{"compound": "Au2Zn", "space_group": "I4/mmm", "method": "r2SCAN", "volume [Å³/atom]": 16.2}